Simulation summary

O diffusion along the Σ3(111)[1-10] symmetric tilt GB in fcc Rh by RPBE (remark: the same calculation in r2SCAN missed its lab check) => migration barrier of the interstitial O (along [1-10]) 1.24 eV, migration barrier of the interstitial O (along [11-2]) 1.24 eV
O diffusion along the coincidence interface of Rh(111) with Al-terminated α-Al2O3(0001), domain-matched at 3:1 surface unit cells, 30° twist, Al2O3 carrying strains of -2.2% and -2.2% by r2SCAN (remark: this method missed its lab check; an idealized interface; a lower path may exist; the cell's two interfaces act on each other across the thin layer) => migration barrier of the interstitial O (along [-101]) 1.38 eV, migration barrier of the interstitial O (along [1-21]) 1.38 eV
diffusion of O along the (10-11)[1-210] symmetric tilt GB in hcp Ru by r2SCAN (remark: this method missed its lab check) => migration barrier of the interstitial O (along [1-210]) 0.95 eV, migration barrier of the interstitial O (along [10-1-2]) 1.88 eV
O diffusion along the Σ3(111)[1-10] symmetric tilt GB in fcc Al by RPBE (remark: the same calculation in r2SCAN missed its lab check) => migration barrier of the interstitial O (along [1-10]) 0.76 eV, migration barrier of the interstitial O (along [11-2]) 0.76 eV